When Zr5Ge3B (P63/mcm, no. 193) is calculated with r2SCAN, the product of resistivity and electron mean free path along the least favourable axis is 34.8 ×10⁻¹⁶ Ω m².

We ran r2SCAN on MgMnSb (Pnma) and found that its product of resistivity and electron mean free path along the least favourable axis is 67.9 ×10⁻¹⁶ Ω m².

We ran r2SCAN on La3RhIn3Pb2 (P-62m) and found that its product of resistivity and electron mean free path along the least favourable axis is 44.3 ×10⁻¹⁶ Ω m².

When Sc6NiRu (I4/mmm, no. 139) is calculated with r2SCAN, the product of resistivity and electron mean free path along the least favourable axis is 29.9 ×10⁻¹⁶ Ω m² and the spin polarization P of the electric current is 72 %.